formula; space group; system; method; remark; work function [eV]
(100) SrRu2SiP surface; I4mm; 8.2 Å thin film; r2SCAN+D3(BJ)-ATM; -; 3.87
Y3Rh2Au3; -; film, in (10-10) orientation,, ca. 12 Å thick, in the ordered crystal's own setting, outermost Rh sites occupied by Pd; DFT-LDA; -; 3.74
NaTiS2 (sodium titanium disulfide); -; film, in (11-20) orientation,, approximately 10 Å thick; HSE06 hybrid DFT; -; 3.64
In3Ga4Ge2; P-62m; (10-10) surface, 18.8 Å film; r2SCAN meta-GGA; -; 4.14
(010) In4GaTe3Se2 surface; R3m; 8.4 Å thin film; r2SCAN meta-GGA; -; 4.59
(100) TiAg4 surface; I4/m; 12.8 Å thin film; r2SCAN+SOC; -; 4.34
(110) Ru2PtNiAl4 surface; P4mm; 10.6 Å thin film; MGGAC; -; 4.91
(0001) RhPt2Ga2 surface; P-3m1; 10.4 Å thin film; HSE12; doubtful; 4.91
TiAg2Al; -; (110) film, about 8 Å thick, with W for the outermost Ti; r2SCAN meta-GGA; -; 4.45
RhPt2; -; film, in (001) orientation,, roughly 12 Å in thickness, outermost Pt sites occupied by Pd; HSE06 hybrid DFT; -; 5.14
(110) HfTi3C2N2 surface; P4mm; 10.9 Å thin film; HISS; -; 3.07
Pt4Ag; I4/m; (101) surface, 9.9 Å film; DFT-LDA; -; 5.51
IrPtGe4; -; (110) film, about 8 Å thick, with Ru for the outermost Ir; HSE06 hybrid DFT; -; 4.71
(11-20) CoPdNi3 surface; R3m; 5.1 Å thin film; DFT-LDA; -; 4.72
(100) Hf2Te surface; C2/m; 7.5 Å thin film; HSE06 hybrid DFT; -; 3.95
Pt6Ni5Al; C2/m; (100) surface, 12.9 Å film; r2SCAN meta-GGA; doubtful; 5.02
FeCo4Pt; P6/mmm; (10-10) surface, 10.4 Å film; HSE06 hybrid DFT; -; 4.28
Mg6AuGa; -; film, in (100) orientation,, thickness ≈ 7 Å, indexed as {110} in the underlying tetragonal cell; HLE17; -; 4.28
Nb3MoRu2; Cmmm; (100) surface, 8.9 Å film; r2SCAN meta-GGA; -; 4.51
CoPtNi3; R3m; (11-20) surface, 7.7 Å film; HSE06 hybrid DFT; -; 4.38
PdAuSb2; -; film, in (10-10) orientation,, roughly 15 Å in thickness, outermost Sb sites occupied by Sn; TASK; -; 4.05
(100) PdAl3 surface; Pnma; 13.4 Å thin film; r2SCAN meta-GGA; -; 4.11
(110) YPtPdIn surface; F-43m; 11.8 Å thin film; DFT (PBEsol); -; 3.70
(110) TiCoNiZn surface; F-43m; 10.2 Å thin film; r2SCAN meta-GGA; -; 4.54
Ti6In2O; Fm-3m; (111) surface, 4.8 Å film; DFT (PBEsol); -; 4.59
(001) SrCo4Ge6 surface; I-42m; 12.8 Å thin film; DFT (PBEsol); -; 4.18
SrZn2; -; film, in (10-11) orientation,, approximately 14 Å thick; HISS; -; 2.60
Ca3Pd; -; film, in (010) orientation,, roughly 10 Å in thickness, outermost Ca sites occupied by Sr; r2SCAN meta-GGA; -; 2.48
(11-20) Cr2SbTe6 surface; P-31m; 14.0 Å thin film; DFT (PBEsol); not the ground state; 4.84
(101) YRhPO surface; P4/nmm; 10.5 Å thin film; r2SCAN meta-GGA; -; 4.44
(110) Mg2Rh surface; I4/mmm; 11.2 Å thin film; r2SCAN+rVV10; -; 4.18
(100) RhNi3 surface; I4/mmm; 7.1 Å thin film; optB86b-vdW; -; 5.18